monolayer WSSe (S side down) on Ni(111) by r2SCAN+rVV10 → unrelaxed work of separation 1.210 J/m², spacing 2.091 Å, work function of the contact 4.997 eV, change of vacuum level on adding the sheet -0.969 eV
monolayer PtTe2 on Mo(110) by r2SCAN+rVV10 → unrelaxed work of separation 1.990 J/m², spacing 2.493 Å, work function of the contact 4.772 eV, change of vacuum level on adding the sheet -0.091 eV
monolayer α-In2Se3 (octahedral In down) on Pb(110) by r2SCAN+rVV10 → unrelaxed work of separation 0.541 J/m², spacing 2.742 Å, work function of the contact 3.807 eV, change of vacuum level on adding the sheet 0.037 eV
Ti(101̄1)/ML MoS₂ junction by r2SCAN+rVV10 (remark: the sheet didn't stay whole) → unrelaxed work of separation 3.551 J/m², spacing 1.627 Å, work function of the contact 4.202 eV, change of vacuum level on adding the sheet 0.825 eV
Re(101̄0)/ML MoS₂ junction by r2SCAN+rVV10 → unrelaxed work of separation 1.702 J/m², spacing 2.266 Å, work function of the contact 4.803 eV, change of vacuum level on adding the sheet 0.045 eV
Cd(0001)/ML phosphorene junction by r2SCAN+rVV10 → unrelaxed work of separation 0.549 J/m², spacing 3.165 Å, work function of the contact 3.915 eV, change of vacuum level on adding the sheet 0.450 eV
monolayer TiS3 on Cu(100) by r2SCAN+rVV10 (remark: the sheet didn't stay whole) → unrelaxed work of separation 2.123 J/m², spacing 2.135 Å, work function of the contact 4.652 eV, change of vacuum level on adding the sheet 0.446 eV
monolayer antimonene on TiS2 by r2SCAN+rVV10 → unrelaxed work of separation 0.270 J/m², spacing 3.321 Å, work function of the contact 5.938 eV, change of vacuum level on adding the sheet -0.836 eV
PtTe₂/ML WS₂ junction by r2SCAN+rVV10 → unrelaxed work of separation 0.278 J/m², spacing 3.496 Å, work function of the contact 4.387 eV, change of vacuum level on adding the sheet 0.075 eV
monolayer MoSi2N4 on Ag(100) by r2SCAN+rVV10 → unrelaxed work of separation 0.434 J/m², spacing 3.082 Å, work function of the contact 4.291 eV, change of vacuum level on adding the sheet -0.685 eV